VNi5 (C2/m) was studied in DFT-r2SCAN, where its mean distance from the V site to its 12 nearest neighbours equals 2.473 Å.